According to HSE06 hybrid DFT, a Mo4 Nb5 W1(101) slab in P4/mmm (film 12.5 angstroms in thickness) (remark: doubtful) has a density of states within about 0.2 eV of the Fermi energy of 0.685 states/eV per atom.
At the DFT (PBEsol) level, Ca substituting for Ba in Ba2LaPd4Sn3 in C222 (1 in 6) shows a density of states within about 0.4 eV of the Fermi energy of 0.594 states/eV per atom.